Calculated properties

* initially bare NiAl(110), after adsorbing 8.7 O per nm², 0.92 nm² cell: r²SCAN+rVV10 (remark: a rebuilt layer, which a real surface needn't reach; from a provisional projection) average ICOHP between added O and its bonded Al neighbors (3 in all, at least one more than 0.6 Å above it) -5.24 eV, average ICOBI(O–Al) (added O bound to 3 Al, one or more of which sit over 0.6 Å above it) 0.50